[DFT (PBEsol)] Sc2Co4MgZn [Amm2]: mean bond length at the Mg site for 12-fold coordination = 2.701 angstrom